NdAlH6 in R-3m, #166, (11-20) surface, 6.3 Å thin film
functional: v2-sregTM
ionization potential: 5.4 eV

indium tantalate in Cmmm, #65, (1 0 0) surface, 13.5 Å thin film
functional: HISS
ionization potential: 8.6 eV

InAlP2 in I-42d, (110) surface, 4.0 Å film
functional: GGA-PBEsol
ionization potential: 5.7 eV

Fr2KYBr6 in Fm-3m, #225, (1 1 0) surface, 12.4 Å thin film
functional: GGA-PBEsol
ionization potential: 6.3 eV

In2PSb, (110) thin film, t ≈ 9 Å, outermost P atoms replaced with As
functional: PBEsol+D3
ionization potential: 4.7 eV

Cd2HgS2Te in I-4m2, (100) surface, 10.8 Å film
functional: r²SCAN+D4
ionization potential: 5.5 eV

CaOCl in C2/m, #12, isolated sheet, 2-layer slab
functional: r²SCAN+D3(BJ)
ionization potential: 7.7 eV

MgPbSnSe3 in P3m1, (11-20) surface, 8.3 Å film
functional: r²SCAN
ionization potential: 5.0 eV

RaAg2SnS4 in I222, (010) surface, 7.2 Å film
functional: HSE
ionization potential: 6.5 eV

KNa2CrO4 in I-42m, #121, (1 0 0) surface, 14.4 Å thin film
functional: HSE
ionization potential: 5.4 eV

Ba2Ta2O7 in C2/m, #12, (1 1 0) surface, 6.2 Å thin film
functional: GGA-PBEsol
ionization potential: 6.1 eV

Fe2Nb2O7 in C2/m, #12, (0 1 0) surface, 4.0 Å thin film
functional: r²SCAN
ionization potential: 5.1 eV

CdHfF6, (001) thin film, t ≈ 8 Å, outermost F atoms replaced with Br
functional: HSE12s
ionization potential: 8.7 eV

SrInClBr2 in P21/m, #11, (0 1 0) surface, 14.1 Å thin film
functional: HSE
ionization potential: 6.1 eV

AgInSTe in Cc, #9, (0 1 0) surface, 4.3 Å thin film
functional: LDA
ionization potential: 5.9 eV

BiIn2SbTe6, sheet
functional: LDA
remark: doubtful
ionization potential: 5.3 eV